{"formula": "B1 PbTe(001) slab", "case": "16.1 Å thick", "experiment": "PbTe (Fm-3m): ionisation energy 5 eV (photoemission threshold)", "xc": "DFT (LDA)", "IP [eV]": 4.77}